According to r2SCAN on r2SCAN+rVV10 geometries, the reaction Y-O + H2 → Y-H + H-O of one molecule with one Y-O bond in Y2O3 glass (breaking one 2.29 Å bond, chosen for its low saddle-point energy, between an attacked Y with 6 O ligands and a leaving O linking 3 Y at 104° and 151° to the bond) (remark: barely checked against measurements; a learned potential made the glass; probably about 0.2 eV too low, to judge by coupled cluster on molecules; the search is unsure in glasses with a metal; the attacked bond doesn't fully break) has a transition-state energy (relative to the free gas and the empty glass) of 0.38 eV. At the r2SCAN+rVV10 level, the reaction Si-O + H2S → Si-SH + H-O of one molecule with one Si-O bond in carbon-doped oxide (SiCOH) with one CH3 per Si (amorphous Si22C22O33H66 model) (scissile bond of 1.64 Å chosen to give a low-energy transition structure, attacked Si center bearing 3 O and 1 C, departing O 2-fold coordinated by Si with a bond angle of 127°) (remark: barely checked against measurements; the glass is a bond-switching model; probably about 0.2 eV too low, to judge by coupled cluster on molecules) shows a transition-state energy (relative to the free gas and the empty glass) of 1.32 eV and an activation barrier (from the molecule's lowest state beside the bond) of 1.75 eV. According to r2SCAN+rVV10, the reaction Nb-O + H2S → Nb-SH + H-O of one molecule with one Nb-O bond in Nb2O5 glass (single reaction site picked for a low TS: breaking bond 2.01 Å, first shell of attacked Nb 5 O, first shell of leaving O 2 Nb, angle at leaving atom 151°) (remark: barely checked against measurements; a learned potential made the glass; other bonds change too; probably about 0.2 eV too low, to judge by coupled cluster on molecules; the search is unsure in glasses with a metal; the attacked bond doesn't fully break) has a transition-state energy (relative to the free gas and the empty glass) of 0.09 eV and an activation barrier (from the molecule's lowest state beside the bond) of 0.40 eV. According to r2SCAN on r2SCAN+rVV10 geometries, the reaction Si-N + H2S → Si-SH + H-N of one molecule with one Si-N bond in Si2N2O glass (averaged over 3 representative bonds) (remark: barely checked against measurements; a learned potential made the glass; probably about 0.2 eV too low, to judge by coupled cluster on molecules; many such bonds gave no path; at some sites the attacked bond doesn't fully break) has a transition-state energy (relative to the free gas and the empty glass) of 4.37 eV and an activation barrier (from the molecule's lowest state beside the bond) of 2.97 eV. According to rev-vdW-DF2 on r2SCAN+rVV10 geometries, the reaction Si-C + H2S → Si-SH + H-C of one molecule with one Si-C bond in H-free a-SiO_xC_y with 9 at.% C (cell composition Si42C10O64) (site: 1.97 Å Si–C bond selected for low product energy, Si coordinated by 3 O and 1 C, leaving C by 4 Si, angles to the bond 100°, 110° and 111°) (remark: barely checked against measurements; the glass is a bond-switching model; probably about 0.2 eV too low, to judge by coupled cluster on molecules; the highest of 2 saddles) has a transition-state energy (relative to the free gas and the empty glass) of 1.73 eV and an activation barrier (from the molecule's lowest state beside the bond) of 2.17 eV. At the ωB97M-V//r2SCAN+rVV10 with a CCSD(T) cluster correction level, the etch step (*O)SiF3 + Cl(g) → *O• + SiClF3(g) (Cl• breaking the last Si-O back bond, from the Si side; once the site has reacted with 1 HF) on F-covered amorphous SiO2 (4.1 F atoms/nm²) (site with one Si atom initially bonded to three F (1.56, 1.56, 1.57 Å) and one O (1.60 Å), 1.45 nm² surface cell) (remark: this method missed its lab check on barriers; one patch of a glass that a learned potential made; one site of one small amorphous model; semilocal DFT tends to lower or remove radicals' barriers; the surface is metastable, as it has a lower form; without the halogen atom's spin-orbit coupling) shows a transition-state energy (relative to the separated reactants) of 1.41 eV. According to r2SCAN on r2SCAN+rVV10 geometries, the reaction Ta-O + H2S → Ta-SH + H-O of one molecule with one Ta-O bond in Ta2O5 glass (site selected as typical, Ta–O distance 2.02 Å, first shell of 6 O for the attacked Ta and 2 Ta for the leaving O, Ta–O–Ta = 167°) (remark: barely checked against measurements; a learned potential made the glass; probably about 0.2 eV too low, to judge by coupled cluster on molecules; the search is unsure in glasses with a metal; the attacked bond doesn't fully break) has a transition-state energy (relative to the free gas and the empty glass) of 2.95 eV. According to PBE0-D3(BJ) on r2SCAN+rVV10 geometries, the reaction Ge-S + HCl → Ge-Cl + H-S of one molecule with one Ge-S bond in amorphous GeS2 (at one 2.35 Å bond picked for a low transition state, with the attacked Ge bonded to 2 S, and the leaving S to 2 Ge at an angle of 83° to the bond) (remark: barely checked against measurements; a learned potential made the glass; probably about 0.2 eV too low, to judge by coupled cluster on molecules; the attacked bond doesn't fully break) has a transition-state energy (relative to the free gas and the empty glass) of -0.09 eV. At the r2SCAN on r2SCAN+rVV10 geometries level, the reaction Si-C + HCl → Si-Cl + H-C of one molecule with one Si-C bond in non-crystalline SiOCN with 11 atom % H (represented by Si40O40N18C10H14) (at one 1.98 Å bond picked for a low product, with the attacked Si bonded to 2 O, 1 N and 1 C, and the leaving C to 2 H and 2 Si at angles of 97°, 109° and 140° to the bond) (remark: barely checked against measurements; the glass is a bond-switching model; other bonds change too; probably about 0.2 eV too low, to judge by coupled cluster on molecules) shows a transition-state energy (relative to the free gas and the empty glass) of 1.58 eV and an activation barrier (from the molecule's lowest state beside the bond) of 1.88 eV. According to rev-vdW-DF2 on r2SCAN+rVV10 geometries, the reaction In-O + H2S → In-SH + H-O of one molecule with one In-O bond in amorphous InGaZnO4 (mean over 2 typical bonds) (remark: barely checked against measurements; a learned potential made the glass; probably about 0.2 eV too low, to judge by coupled cluster on molecules; the search is unsure in glasses with a metal; many such bonds gave no path; the molecule may have easier ways to react; at some sites the attacked bond doesn't fully break) has a transition-state energy (relative to the free gas and the empty glass) of 3.41 eV. According to PBE0-D3(BJ) on r2SCAN+rVV10 geometries, the reaction Si-Si + NH3 → Si-NH2 + H-Si of one molecule with one Si-Si bond in hydrogenated silicon-rich silicon nitride (SRN, a-SiN:H, H atomic fraction 13%) represented by Si52N56H16 (averaged over 3 representative bonds) (remark: barely checked against measurements; the glass is a bond-switching model; probably about 0.2 eV too low, to judge by coupled cluster on molecules; many such bonds gave no path; at some sites a higher saddle may lie on the way) has a transition-state energy (relative to the free gas and the empty glass) of 2.34 eV. According to rev-vdW-DF2 on r2SCAN+rVV10 geometries, the reaction La-O + H2O → La-OH + H-O of one molecule with one La-O bond in La2O3 glass (lowest of all such bonds tested) (remark: barely checked against measurements; a learned potential made the glass; probably about 0.2 eV too low, to judge by coupled cluster on molecules; the search is unsure in glasses with a metal; the molecule may have easier ways to react; the attacked bond doesn't fully break) has a transition-state energy (relative to the free gas and the empty glass) of -1.30 eV.